First-principles data

HSEsol predicts that a sheet of SnGeS2Se2 has a theoretical minimum direct energy gap of 1.014 eV. DFT (LDA) predicts that Mo2RhNiAl4 [R-3m] (at 12 GPa) has an average DOS within approximately ±0.2 eV of the Fermi level of 1.067 states/eV per atom. DFT-r2SCAN gives Ir₂CoRuSi₈ [No. 10] an average DOS within approximately ±0.4 eV of the Fermi level of 0.388 states/eV per atom. DFT-PBEsol predicts that Mn2SeTe [C222] has an enthalpy of formation of -0.1 eV/atom. DFT-PBE gives Zn₂Mg₆PN [No. 123] an elastic stiffness constant C33 of 109.2 GPa and an elastic stiffness constant C44 of 20.47 GPa. DFT-PBE gives Al₂BiLaO₆ [No. 155] (-4.5% (0001) biaxial strain, out-of-plane dimension fixed) a theoretical minimum direct energy gap of 3.187 eV. r2SCAN+D3(BJ) predicts that dibarium silicide [No. 225] has a theoretical band gap of 0.2 eV. PET-OMAD-S (machine-learned potential) gives LuLa4Sc3Si4 [C2/m] a mean atomic volume of 25 Å3/atom.